Simulation summary

formula, case, functional, remark, change in adsorption energy from the clean surface (positive if weaker) [eV]
NH3 adsorbed on Ru(10-15) in the presence of 1.8 preadsorbed ethylbenzene molecules per nm², "1.69 nm² cell, PhEt: ethylbenzene", optB88-vdW//rev-vdW-DF2, the same calculation in rev-vdW-DF2 missed its lab check on clean surfaces; the clean surface's cell may differ in width, 0.38